Simulation summary

With DFT-r2SCAN, we obtain for a Zn atom (bonded to 4 O; 3.29 Å from the defect) at an O vacancy holding one H (charge +1; as H on metal; the missing O was bonded to 1 In and 3 Zn; nearest metals Zn at 2.0 Å, Zn at 2.1 Å, In at 2.4 Å, Zn at 2.8 Å and Zn at 3.4 Å) in amorphous In-Zn oxide (In:Zn = 1:3) (remark: such values missed their lab check; a learned potential made the glass) a C_Q (e²qQ/h) of ⁶⁷Zn of 15.5 MHz and an electric-field-gradient (EFG) asymmetry η of 0.65. Calculations on a Zn atom (bonded to 4 O at 1.94 to 2.06 Å) in amorphous Ga-Zn oxide (Ga:Zn = 5:1) (defect-free, quenched sample 5) with LAK on r2SCAN geometries (remark: such values missed their lab check; a learned potential made the glass) yield a C_Q (e²qQ/h) of ⁶⁷Zn of -14.6 MHz. Calculations on a Zn atom (bonded to 5 O; to 4 O without the defect; 2.99 Å from the defect) at an O vacancy (charge +2; the missing O was bonded to 2 In and 1 Ga; nearest metals Ga at 2.4 Å, In at 2.4 Å, In at 2.4 Å, Zn at 3.0 Å and In at 3.6 Å) in amorphous oxide with a metal composition of In:Ga:Zn = 1:2:1 with HSE06 on r2SCAN geometries (remark: such values missed their lab check; a learned potential made the glass) yield a C_Q (e²qQ/h) of ⁶⁷Zn of -22.6 MHz. With r2SCAN with semicore states, we obtain for a Zn atom (bonded to 4 O at 1.93 to 2.20 Å) in non-crystalline In-Zn oxide of metal composition In:Zn = 1:5 (defect-free quenched configuration #5) (remark: such values missed their lab check; a learned potential made the glass; the sign means little, as η is near 1) a C_Q (e²qQ/h) of ⁶⁷Zn of 28.1 MHz.